Simulation summary

GGA-PBEsol gives cubic intermetallic Y2PtAu (space group Fm-3m, no. 225) a heat of formation of -1.01 eV atom⁻¹.
HSE gives trigonal ordered Rb0.5Cs0.5ZnP (space group P-3m1, no. 164) a lattice parameter a of 7.139 Å, a lattice constant b of 4.122 Å, a c-axis length of 11.28 Å, a density ρ of 4.114 g/cm3, an average nearest-neighbor distance of 2.816 Å and a mean interatomic distance between phosphorus and its 3 nearest neighbouring atoms of 2.380 Å.
r²SCAN gives monoclinic Zr2PSeS (space group P2/m, no. 10) a DOS within ~0.4 eV of E_F of 0.309 states/eV per atom.
GGA-PBEsol gives tetragonal beryllium gold vanadium oxide BeAuVO4 (space group I-4, no. 82) (remark: doubtful) an ε_∞ (isotropic average) of 6.297 and a direction-averaged n(0) of 2.509.
GGA-PBEsol gives tetragonal intermetallic Pt5Zn (space group P4/mmm, no. 123) a single-crystal elastic constant C33 of 314.2 GPa, a single-crystal elastic constant C44 of 79.79 GPa, a direction-averaged ω_p of 6.421 eV, a free-carrier plasma energy in the ab plane of 7.122 eV, a free-carrier plasma energy in the c direction of 4.716 eV and a ρ × λ (directional average) of 6.312 10⁻¹⁶ Ω m².
PBEsol+DMFT gives tetragonal intermetallic Sc2NbZn (space group P4/mmm, no. 123) ((100)-plane biaxial strain: -1.2%) a calculated band gap E_g of 0.00 eV.
SOGGA predicts that rhombohedral radium platinum bromide RaPtBr6 (space group R-3m, no. 166) (remark: without LO-TO splitting) has a highest Γ-point phonon frequency of 224 1/cm.
r2SCAN+rVV10 predicts that trigonal tantalum titanium molybdenum sulfide TaTiMoS6 (space group P3m1, no. 156) has a volume per atom of 18.9 Å³/atom.
r²SCAN gives rhombohedral barium lanthanum tantalum oxide Ba2LaTaO6 (space group R-3, no. 148) (+2.4% strain along [1-100], no Poisson relaxation) a uniaxial stress (+ tensile, − compressive) of 4.644 GPa.
TM gives monoclinic rubidium sodium magnesium oxide RbNaMgO2 (space group C2/c, no. 15) ((001)-plane biaxial strain: +1.5%) an energy relative to the unstrained structure of 1.940 meV atom⁻¹ and a mean in-plane stress σ_∥ (positive = tensile) of 1.312 GPa.
HSE06+D3(BJ) gives rhombohedral Sb2Se2Te (space group R-3m, no. 166) (under uniaxial strain of -3% in the [0001] direction) a calculated lowest direct band-gap energy E_dir of 0.421 eV.
GGA-PBEsol gives tetragonal intermetallic Ta2VRh (space group P4/mmm, no. 123) a DOS within ~0.2 eV of E_F of 0.852 states/eV per atom, an average Fermi velocity of 3.369 10⁵ m/s, a G_Hill of 67.37 GPa, an E_Hill of 184.4 GPa, a single-crystal elastic constant C11 of 294.4 GPa and a single-crystal elastic constant C12 of 221.9 GPa.
r²SCAN predicts that Cu2In (space group Cmcm) (at 4 GPa) has a d_max from In to its first coordination shell of 3.402 Å and a volume strain ε_V of -3.855 %.
GGA-PBEsol gives rhombohedral Ga2AlB2N5 (space group R3m, no. 160) a G_Hill of 109.1 GPa, an E_Hill of 283.3 GPa, a single-crystal elastic constant C11 of 352.9 GPa, a single-crystal elastic constant C12 of 197.2 GPa and a single-crystal elastic constant C13 of 104.7 GPa.
r²SCAN gives monoclinic ZnIn2GeN4 (space group Pm, no. 6) a mean bond length between the In site and its 4 nearest neighbours of 2.127 Å.
r²SCAN predicts that defect chalcopyrite cadmium gallium telluride (with the lattice vectors of MgGa2Te4) has an average nearest-neighbor distance of 2.666 Å and a mean bond length between the Cd site and its 4 nearest neighbours of 2.838 Å.